| formula | space group | system | method | result | measured |
|---|---|---|---|---|---|
| orthorhombic TaNbSi₂ | Pmm2 | - | PBEsol | volume 15.6 Å³/atom | - |
| zinc-blende ZnTe | - | (110) biaxial strain, ε = +1.5% | PBEsol | energy relative to the unstrained cell 3.749 meV/atom; mean in-plane stress, positive in tension 1.418 GPa | - |
| rhombohedral Li₄SrCTe | R3m | 9 GPa | rSCAN | calculated smallest direct gap 0.948 eV | - |
| orthorhombic MnLi₂F₄ | Cmmm | (001) biaxial strain, ε = -1% | PBEsol | lattice constant a 5.680 Å; lattice constant b 8.513 Å; lattice constant c 3.203 Å; density 3.106 g/cm³; mean distance to the nearest neighbour 1.887 Å; shortest distance from Li to its first shell of neighbours 1.836 Å | - |
| orthorhombic Ga₈Pt₃Gd₃ | Immm | - | PBE+U | magnetic moment 1.53 μB/atom | - |
| AlBiO3 | R-3 | +1.2% biaxial strain in the (0001) plane | PBE+D3(BJ) | lowest optical phonon at the zone centre (negative if imaginary) 107.1 cm⁻¹ | - |
| B2 AlNi | - | [001] axis strained uniaxially by +2.4% | PBEsol | lowest optical phonon at the zone centre (negative if imaginary) 298.6 cm⁻¹ | - |
| rhombohedral Al₄C₃ | - | (0001) biaxial strain, ε = +1.5% | HSE06 | calculated band gap 2.16 eV | unstrained Al4C3 (R-3m): band gap = 2.0 eV (approximate value) |